Computed values

With r2SCAN+rVV10, we obtain for PtBr4 (I-43m) a formation enthalpy of -0.23 eV atom⁻¹. In experiments on PtBr4 (Pbca), the formation enthalpy is -37.4 kcal/mol, or -0.324 eV/atom (298 K).

Calculations on bismoclite (BiOCl) (P4/nmm) with HSE06 yield a formation enthalpy of -1.23 eV atom⁻¹. Experiment gives BiOCl (P4/nmm) a formation enthalpy of -371 kJ/mol (298 K).

With r2SCAN+rVV10, we obtain for EuCuBi (P63/mmc, hexagonal) a formation enthalpy of -0.63 eV atom⁻¹.

With r2SCAN, we obtain for Ba2CoO4 (C2/m, monoclinic) a formation enthalpy of -2.26 eV atom⁻¹.

With HSE06, we obtain for Tl2CdSnTe4 (I-42m, tetragonal) a formation enthalpy of -0.39 eV atom⁻¹.

Calculations on UPuSe5 (P42mc, tetragonal) with r2SCAN yield a formation enthalpy of -1.41 eV atom⁻¹.

Calculations on NiPdF4 (P21/c, monoclinic) with r2SCAN yield a formation enthalpy of -1.81 eV atom⁻¹.

With PBE, we obtain for Fe3CoP2 (Pmc21, orthorhombic) a formation enthalpy of -0.52 eV atom⁻¹.

With r2SCAN+rVV10, we obtain for TlNiCl3 (P63/mmc) a formation enthalpy of -1.17 eV atom⁻¹.

Calculations on Li3V2O5 (P1) with r2SCAN+U yield a formation enthalpy of -2.46 eV atom⁻¹.

Calculations on Mn4FeSb5 (C2221, orthorhombic) with r2SCAN yield a formation enthalpy of -0.15 eV atom⁻¹.

With r2SCAN+rVV10, we obtain for Ag2SnBr2F4 (I4/mmm) a formation enthalpy of -1.61 eV atom⁻¹.

Calculations on Li4GdAs2 (R-3m) with r2SCAN+rVV10 yield a formation enthalpy of -0.96 eV atom⁻¹.

Calculations on CsMnTe2 (I-4m2, tetragonal) with PBE yield a formation enthalpy of -0.46 eV atom⁻¹.

With r2SCAN, we obtain for ScRuSn (P-62m, hexagonal) a formation enthalpy of -0.57 eV atom⁻¹.

With r2SCAN+rVV10, we obtain for NiICl (R3m) a formation enthalpy of -0.66 eV atom⁻¹.

Calculations on Na2LiPS4 (I-42m) with HSE06 yield a formation enthalpy of -0.99 eV atom⁻¹.

With HSE06, we obtain for EuGe2-type SrGe2 a formation enthalpy of -0.51 eV atom⁻¹.

Calculations on Na3AsS3 (R3c) with r2SCAN+rVV10 yield a formation enthalpy of -1.01 eV atom⁻¹.

Calculations on KCu3O2 (R3m, rhombohedral) with r2SCAN yield a formation enthalpy of -0.74 eV atom⁻¹.

With HSEsol, we obtain for RbKHgTe2 (I-4m2, tetragonal) a formation enthalpy of -0.68 eV atom⁻¹.

Calculations on Ba2LuUO6 (P21/c, monoclinic) with PBE yield a formation enthalpy of -3.25 eV atom⁻¹.

Calculations on Ba2Ce2Mg2N5 (P-3m1, trigonal) with r2SCAN yield a formation enthalpy of -1.10 eV atom⁻¹.

Calculations on LiPd2F5 (C2/c, monoclinic) with r2SCAN yield a formation enthalpy of -1.73 eV atom⁻¹.

Calculations on BaBe2As2 (I4/mmm, tetragonal) with PBE yield a formation enthalpy of -0.63 eV atom⁻¹.

With optB86b-vdW, we obtain for K2PdBr4 (P4/mmm) a formation enthalpy of -1.19 eV atom⁻¹. When it is measured, the formation enthalpy is -938.1 kJ/mol (298 K).

Calculations on KAuTe (Pmma, orthorhombic) with r2SCAN+rVV10 yield a formation enthalpy of -0.72 eV atom⁻¹.

With r2SCAN, we obtain for K2NaAs7 (Cc, monoclinic) a formation enthalpy of -0.40 eV atom⁻¹.

Calculations on Ta5Ni4P4 (I4/m, tetragonal) with r2SCAN yield a formation enthalpy of -0.84 eV atom⁻¹.

With r2SCAN+rVV10, we obtain for ScSiTe3 (R-3, rhombohedral) a formation enthalpy of -0.80 eV atom⁻¹.

Calculations on CoFeReO6 (P42nm, tetragonal) with r2SCAN+U yield a formation enthalpy of -1.64 eV atom⁻¹.

Calculations on Ni2CuSi (Fm-3m, cubic) with r2SCAN yield a formation enthalpy of -0.33 eV atom⁻¹.